Compound, Space group, Method, Remark, Formation energy [eV/atom]
PtTe, R-3m, r2SCAN meta-GGA, doubtful: it includes the strain energy of another functional's geometry, -0.39